Calculated properties

1. Zn₂BeO₃ (#44), temperature: 300 K: r²SCAN 3rd-order/2nd-order force ratio in percent for thermal displacements with classical statistics 18, four-phonon percentage of the total scattering rate of heat-carrying phonons 6, percent of lattice heat conduction due to interband phonon tunneling 1
2. Sr₄OBr₆ (#186), temperature: 300 K: r2SCAN+rVV10 3rd-order/2nd-order force ratio in percent for thermal displacements with classical statistics 20, four-phonon percentage of the total scattering rate of heat-carrying phonons 12, percent of lattice heat conduction due to interband phonon tunneling 26
3. Ag₃GeP₇ (#11), temperature: 600 K: r²SCAN 3rd-order/2nd-order force ratio in percent for thermal displacements with classical statistics 25, four-phonon percentage of the total scattering rate of heat-carrying phonons 17, percent of lattice heat conduction due to interband phonon tunneling 17
4. YScN₂ (#166), temperature: 600 K: r²SCAN 3rd-order/2nd-order force ratio in percent for thermal displacements with classical statistics 15, four-phonon percentage of the total scattering rate of heat-carrying phonons 12, percent of lattice heat conduction due to interband phonon tunneling 7
5. Sr₆YSc(BO₃)₆ (#148), temperature: 300 K: r²SCAN 3rd-order/2nd-order force ratio in percent for thermal displacements with classical statistics 14, four-phonon percentage of the total scattering rate of heat-carrying phonons 15, percent of lattice heat conduction due to interband phonon tunneling 26
6. CdBeTe₂ (#8), temperature: 300 K: r2SCAN+rVV10 3rd-order/2nd-order force ratio in percent for thermal displacements with classical statistics 20, four-phonon percentage of the total scattering rate of heat-carrying phonons 15, percent of lattice heat conduction due to interband phonon tunneling 1
7. Ba₂MnTeO₆ (#225), temperature: 600 K: r2SCAN+U 3rd-order/2nd-order force ratio in percent for thermal displacements with classical statistics 25, four-phonon percentage of the total scattering rate of heat-carrying phonons 20, percent of lattice heat conduction due to interband phonon tunneling 10
8. RhPTe (P213), at 300 K: r²SCAN 3rd-order/2nd-order force ratio in percent for thermal displacements with classical statistics 12, four-phonon percentage of the total scattering rate of heat-carrying phonons 2, percent of lattice heat conduction due to interband phonon tunneling 0.00
9. ε-Bi2O3 (Pccn), at 300 K: r²SCAN 3rd-order/2nd-order force ratio in percent for thermal displacements with classical statistics 15, four-phonon percentage of the total scattering rate of heat-carrying phonons 12, percent of lattice heat conduction due to interband phonon tunneling 20
10. Zr₃Ni₄Bi₂Sb₂ (#121), temperature: 600 K: r²SCAN 3rd-order/2nd-order force ratio in percent for thermal displacements with classical statistics 19, four-phonon percentage of the total scattering rate of heat-carrying phonons 5, percent of lattice heat conduction due to interband phonon tunneling 6
11. Na₂MgSiO₄ (#7), temperature: 300 K: r²SCAN 3rd-order/2nd-order force ratio in percent for thermal displacements with classical statistics 16, four-phonon percentage of the total scattering rate of heat-carrying phonons 10, percent of lattice heat conduction due to interband phonon tunneling 8
12. clinopyroxene ZnSiO3 (C2/c), at 300 K: r²SCAN 3rd-order/2nd-order force ratio in percent for thermal displacements with classical statistics 14, four-phonon percentage of the total scattering rate of heat-carrying phonons 19, percent of lattice heat conduction due to interband phonon tunneling 18
13. BaCaCuO₃ (#12), temperature: 600 K: r²SCAN 3rd-order/2nd-order force ratio in percent for thermal displacements with classical statistics 25, four-phonon percentage of the total scattering rate of heat-carrying phonons 10, percent of lattice heat conduction due to interband phonon tunneling 21
14. wurtzite InAs (#186), temperature: 300 K: r2SCAN+rVV10 3rd-order/2nd-order force ratio in percent for thermal displacements with classical statistics 18, four-phonon percentage of the total scattering rate of heat-carrying phonons 28, percent of lattice heat conduction due to interband phonon tunneling 0.00
15. Ba₆SnNb₄O₁₈ (#166), temperature: 300 K: r²SCAN 3rd-order/2nd-order force ratio in percent for thermal displacements with classical statistics 16, four-phonon percentage of the total scattering rate of heat-carrying phonons 13, percent of lattice heat conduction due to interband phonon tunneling 18
16. BaSrCuO₃ (#12), temperature: 600 K: r²SCAN 3rd-order/2nd-order force ratio in percent for thermal displacements with classical statistics 25, four-phonon percentage of the total scattering rate of heat-carrying phonons 9, percent of lattice heat conduction due to interband phonon tunneling 14
17. MgCoSiO4 (Pnma), at 600 K: r2SCAN+U 3rd-order/2nd-order force ratio in percent for thermal displacements with classical statistics 20, four-phonon percentage of the total scattering rate of heat-carrying phonons 11, percent of lattice heat conduction due to interband phonon tunneling 20
18. Sr3CuPtO6 (C2/c), at 300 K: r²SCAN 3rd-order/2nd-order force ratio in percent for thermal displacements with classical statistics 16, four-phonon percentage of the total scattering rate of heat-carrying phonons 5, percent of lattice heat conduction due to interband phonon tunneling 7
19. LaTaO4 (P2/c), at 600 K: r²SCAN 3rd-order/2nd-order force ratio in percent for thermal displacements with classical statistics 20, four-phonon percentage of the total scattering rate of heat-carrying phonons 8, percent of lattice heat conduction due to interband phonon tunneling 14
20. WRh3 (P63/mmc), at 300 K: r²SCAN 3rd-order/2nd-order force ratio in percent for thermal displacements with classical statistics 14, four-phonon percentage of the total scattering rate of heat-carrying phonons 10, percent of lattice heat conduction due to interband phonon tunneling 2
21. Hf₂N₂Se (#194), temperature: 300 K: r²SCAN 3rd-order/2nd-order force ratio in percent for thermal displacements with classical statistics 13, four-phonon percentage of the total scattering rate of heat-carrying phonons 6, percent of lattice heat conduction due to interband phonon tunneling 1
22. ordered HgSn₀.₅Si₀.₅As₂ (#82), temperature: 600 K: r2SCAN+rVV10 3rd-order/2nd-order force ratio in percent for thermal displacements with classical statistics 27, four-phonon percentage of the total scattering rate of heat-carrying phonons 45, percent of lattice heat conduction due to interband phonon tunneling 29
23. ScNbO₄ (#12), temperature: 600 K: r²SCAN 3rd-order/2nd-order force ratio in percent for thermal displacements with classical statistics 20, four-phonon percentage of the total scattering rate of heat-carrying phonons 13, percent of lattice heat conduction due to interband phonon tunneling 16
24. La₂ScInO₆ (#14), temperature: 300 K: r²SCAN 3rd-order/2nd-order force ratio in percent for thermal displacements with classical statistics 15, four-phonon percentage of the total scattering rate of heat-carrying phonons 7, percent of lattice heat conduction due to interband phonon tunneling 10